DFT results

Within SevenNet-0 (machine-learned potential), the (10-10) surface of MoC [P63/mmc] (10.1 Å film) is found to have a surface formation energy of 2.16 J m⁻².

The (11-20) surface of FeCo2 [P-6m2] (3.7 Å film) was studied in r2SCAN (remark: doubtful: it includes the strain energy of another functional's geometry), where its surface formation energy equals 2.17 J m⁻².

ordered Ga0.5Al0.5P(11-20) [P3m1] (9.7 Å thin film) was studied in LDA (remark: doubtful: it includes the strain energy of another functional's geometry), where its surface formation energy equals 0.93 J m⁻².

The (100) surface of InAlO3 [C2/m] (6.3 Å film) was studied in WC (remark: doubtful: it includes the strain energy of another functional's geometry), where its surface formation energy equals 0.56 J m⁻².

W3Ge2Si4(010) [C2/m] (6.9 Å thin film) was studied in PBE, where its surface formation energy equals 2.01 J m⁻².

Within PBEsol, Nb2CoCuSn2(11-20) [P3m1] (4.3 Å thin film) is found to have a surface formation energy of 1.45 J m⁻².

Within PBEsol, the (110) surface of rock-salt TiN [Fm-3m] (10.4 Å film) is found to have a surface formation energy of 2.99 J m⁻².

Within PET-MAD-S 1.6+D3(BJ) (machine-learned potential), LiCaP(10-10) [P-62m] (12.0 Å thin film) is found to have a surface formation energy of 1.30 J m⁻².

B1 germanium carbide(001) (15.2 Å thin film) was studied in r2SCAN+D3(BJ) (remark: doubtful: it includes the strain energy of another functional's geometry), where its surface formation energy equals 1.16 J m⁻².

pyrite-type platinum diantimonide(001) (6.5 Å thin film) was studied in r2SCAN (remark: doubtful: it includes the strain energy of another functional's geometry), where its surface formation energy equals 0.75 J m⁻².

3R-copper indium oxide(11-20) (5.0 Å thin film) was studied in revPBE (remark: doubtful: it includes the strain energy of another functional's geometry), where its surface formation energy equals 0.86 J m⁻².

Within MACE-MPA-0 (machine-learned potential), the (100) surface of NaN3 [C2/m] (14.8 Å film) (remark: doubtful) is found to have a surface formation energy of 0.28 J m⁻².

BVS4(100) [I-4] (10.1 Å thin film) was studied in PBE (remark: doubtful: it includes the strain energy of another functional's geometry), where its surface formation energy equals 0.23 J m⁻².

The (11-20) surface of In2AlAsSb2 [P3m1] (4.5 Å film) was studied in PBE, where its surface formation energy equals 0.35 J m⁻².

hexagonal molybdenum disilicide(0001) (8.8 Å thin film) was studied in PET-OMAD-S (machine-learned potential), where its surface formation energy equals 1.92 J m⁻².

CsInI2(10-10) [P-3m1] (4.5 Å thin film) was studied in PET-OMAD-S (machine-learned potential), where its surface formation energy equals 0.13 J m⁻².